AlFeCa<sub>2</sub>PO<sub>3</sub> [P4/nmm, No. 129], neutral vacant O site, 4f site (0.75, 0.25, 0.29), under O-rich conditions | r2SCAN meta-GGA | formation energy E<sub>f</sub> 6.18 eV
Pd<sub>3</sub>RuLa<sub>2</sub>Ge<sub>4</sub> (112) surface [P-4m2, No. 115], top layer PdGe, then La<sub>2</sub>RuPdGe<sub>2</sub> | r2SCAN meta-GGA | work function φ 3.88 eV
orthorhombic PbCsBr<sub>3</sub> (001) surface, top layer 2 Br, then Br | r2SCAN+rVV10 | vertical relaxation of surface bromine (negative towards the centre of the slab) -0.15 Å
spinel MgTm<sub>2</sub>Se<sub>4</sub> (110) surface, top layer a half-occupied layer of Tm, then Se, from the bulk band edges | r2SCAN+rVV10 (remark: 4f levels left out) | E<sub>vac</sub> − E<sub>CBM</sub> 4.07 eV
VInO<sub>4</sub>-V, Si at the vanadium position | r2SCAN with HSE06 band edges | (1-/0) CTL above the VBM 0.93 eV | (1-/0) CTL below the CBM 2.11 eV
Mg<sub>2</sub>BO<sub>3</sub>F [Pnma, No. 62], N at the O position, Wyckoff position 4c at (0.24, 0.25, 0.0) | DD-RSH-CAM | (0/1+) CTL above the VBM 0.74 eV | (0/1+) CTL below the CBM 8.54 eV | (1-/0) CTL above the VBM 4.93 eV | (1-/0) CTL below the CBM 4.34 eV
ZnMgO<sub>2</sub> (11-20) surface [R-3m, No. 166], top layer ZnMgO2, then ZnMgO2, from the bulk band edges | HSE06 hybrid DFT | E<sub>vac</sub> − E<sub>CBM</sub> 1.78 eV
α-TiNBr [Pmmn, No. 59], O at the Br position, equilibrated with the crystal's decomposition phases | r2SCAN+rVV10 with HSE06 band edges | formation energy E<sub>f</sub> of the defect with charge +1 for a Fermi level at the top of the valence band 2.36 eV | formation energy E<sub>f</sub> of the defect with charge -1 for a Fermi level at the top of the valence band 2.64 eV
Al<sub>2</sub>SrS<sub>4</sub> [Fddd, No. 70], Al on the S site, Wyckoff site 32h, x = 0.0, y = 0.25, z = 0.67 | r2SCAN with HSE06 band edges (remark: further charges may be stable) | unpaired electron number in the q = +3 state 0.00 | unpaired electron number in the q = +1 state 0.00 | unpaired electron number in the q = 0 state 1 | unpaired electron number in the q = -2 state 1 | unpaired electron number in the q = -3 state 0.00
AuRhBa<sub>6</sub> [C2/m, No. 12] | r2SCAN+rVV10 | center-to-center distance between adjacent layers in the bulk 6.80 Å | minimum interatomic separation between neighbouring layers 4.64 Å
HgMg<sub>2</sub>Se<sub>3</sub> [Cc, No. 9], small electron polaron | r2SCAN+rVV10 (remark: no self-trapped carrier was found) | energy gain of the trapped state over the delocalized state 0.00 eV
bixbyite In<sub>2</sub>O<sub>3</sub> [Ia-3, No. 206], Sn at the In position complexed with a vacant O site | r2SCAN meta-GGA | pair binding energy (isolated defects minus complex) for Sn<sub>In</sub><sup>1+</sup> + Va<sub>O</sub><sup>2+</sup> → (Sn<sub>In</sub>–Va<sub>O</sub>)<sup>3+</sup> -0.96 eV